[r²SCAN] MgEr₂Si₂(310) surface (space group P4/mbm): surface energy γ = 1.46 J m⁻²
[r²SCAN] W2N3 (space group Cm), (111) surface: surface energy γ = 2.31 J m⁻²
[r2SCAN+rVV10] InGa2N3 (space group Cmc21), (010) surface: surface energy γ = 1.90 J m⁻²
[r²SCAN] Y5ZrN6 (space group C2/m), (40-1) surface: surface energy γ = 1.56 J m⁻²
[r2SCAN+rVV10] B₂AsP(102) surface (space group I4̄2d): surface energy γ = 2.04 J m⁻²
[r²SCAN] Cd₈Ni₄Li(111) surface (space group I4/mmm), NM calculation: surface energy γ = 0.99 J m⁻²
[r²SCAN] AlLa₃Ge(001) surface (space group Fmmm): surface energy γ = 0.92 J m⁻²
[r²SCAN] Ca2Hg (space group Pnma), (112) surface: surface energy γ = 0.63 J m⁻²
[r2SCAN+D4] Bi2SeS2 (space group Pnma), (100) surface: surface energy γ = 0.23 J m⁻²
[r²SCAN] Ga₂Cd₂Sr(101) surface (space group I4/mmm): surface energy γ = 0.92 J m⁻²
[r²SCAN] Sc₃YO₆(301̄) surface (space group P2₁/m): surface energy γ = 1.20 J m⁻²
[r²SCAN] ordered Hf₀.₇₅Zr₀.₂₅O₂(111) surface (space group P2): surface energy γ = 1.46 J m⁻²
[r²SCAN] Sn₂Zn₂Sb₃N(311̄) surface (space group C2): surface energy γ = 0.43 J m⁻²
[r²SCAN] GaCo₂Fe₈(102) surface (space group C2/m): surface energy γ = 2.39 J m⁻²
[r²SCAN] Cu₆YGe₂(113) surface (space group P4/mmm): surface energy γ = 1.29 J m⁻²
[r²SCAN] AlCoMn(103) surface (space group I4mm): surface energy γ = 2.02 J m⁻²
[r²SCAN] Ti2GeC MAX phase (space group P63/mmc), (20-21) surface: surface energy γ = 1.99 J m⁻²
[r²SCAN] bismutocolumbite (bismuth orthoniobate), (121) surface plane: surface energy γ = 0.72 J m⁻²
[r²SCAN] AlBaGe(112̄2) surface (space group P6̄m2): surface energy γ = 0.68 J m⁻²
[r²SCAN] Nb2Mo (space group I4/mmm), (105) surface: surface energy γ = 2.65 J m⁻²
[r²SCAN] Fe3Co7 (space group C2/m), (101) surface: surface energy γ = 2.53 J m⁻²
[r²SCAN] Ga₇Y₂(101̄1) surface (space group P3̄m1): surface energy γ = 0.82 J m⁻²
[r²SCAN] V₂Ti₃Ge₃(101̄1) surface (space group P6₃/mcm): surface energy γ = 2.20 J m⁻²
[r²SCAN] PdBa₂O₃(001) surface (space group Immm): surface energy γ = 0.50 J m⁻²
[r²SCAN] Pd₂SrSi₂(102) surface (space group I4/mmm): surface energy γ = 1.01 J m⁻²
[r²SCAN] BaMg5Sn2 (space group Immm), (103) surface: surface energy γ = 0.64 J m⁻²
[r²SCAN] Ga₂MgSc₂(100) surface (space group P4/mbm): surface energy γ = 1.44 J m⁻²
[r²SCAN] BaSrPb6 (space group R3m), (10-14) surface: surface energy γ = 0.47 J m⁻²
[r²SCAN] Zn₈Ni₄Na(111) surface (space group I4/mmm), NM calculation: surface energy γ = 1.33 J m⁻²
[r²SCAN] Ca2Ga2Se2S3 (space group Pbca), (100) surface: surface energy γ = 0.38 J m⁻²
[PBEsol] Ga₄Sc₃(110) surface (space group Immm): surface energy γ = 1.31 J m⁻²
[r²SCAN] Cu13Ag7 (space group P1), (011) surface: surface energy γ = 1.20 J m⁻²